DFT results

With HSE06 on r2SCAN geometries, we obtain for an In atom (bonded to 6 O; 3.07 Å from the defect) at an O vacancy holding two H (charge 0; as two H on metals; the missing O was bonded to 1 In and 2 Ga; nearest metals Ga at 1.9 Å, Ga at 2.0 Å, In at 2.5 Å, In at 3.1 Å and In at 3.3 Å) in amorphous In-Ga oxide (In:Ga = 2:1) (remark: such values missed their lab check, which had only other elements; a learned potential made the glass) a ¹¹⁵In nuclear quadrupole coupling constant (C_Q) of -172 MHz.

Calculations on an In atom (bonded to 5 O; 3.40 Å from the defect) at an O vacancy with one H 2.3 Å away (charge -1; as H on metal; the missing O was bonded to 3 In; the metals nearest to the vacant site are In at 1.5 Å, In at 1.9 Å, In at 2.3 Å, In at 3.1 Å and In at 3.5 Å) in a-InGaZnO (In:Ga:Zn = 10:1:1) with HSE06 on r2SCAN geometries (remark: such values missed their lab check, which had only other elements; a learned potential made the glass; it may ionize in a larger cell; metals trap two of the electrons, and in HSE06 such forms are almost never as stable as charge +1) yield a ¹¹⁵In nuclear quadrupole coupling constant (C_Q) of 143 MHz.

With r2SCAN, we obtain for an In atom (bonded to 5 O; to 6 O without the defect; 3.95 Å from the defect) at an O vacancy holding two H (charge +2; as one H on metal and a hydroxyl; the missing O was bonded to 1 In and 2 Ga; nearest metals Ga at 1.8 Å, In at 2.2 Å, Ga at 2.5 Å, Ga at 3.4 Å and Ga at 3.8 Å) in amorphous In-Ga-Zn oxide (In:Ga:Zn = 2:3:1) (remark: such values missed their lab check, which had only other elements; a learned potential made the glass) a ¹¹⁵In nuclear quadrupole coupling constant (C_Q) of -119 MHz and an electric-field-gradient (EFG) asymmetry η of 0.76.

With HSE06 on r2SCAN geometries, we obtain for an In atom (bonded to 5 O; to 6 O without the defect; 2.58 Å from the defect) at an O vacancy (charge 0; the missing O was bonded to 4 In; nearest metals In at 1.9 Å, In at 2.3 Å, In at 2.6 Å, In at 2.6 Å and In at 2.8 Å) in a-InGaZnO (In:Ga:Zn = 3:1:1) (remark: such values missed their lab check, which had only other elements; a learned potential made the glass; it may ionize in a larger cell) a ¹¹⁵In nuclear quadrupole coupling constant (C_Q) of -271 MHz.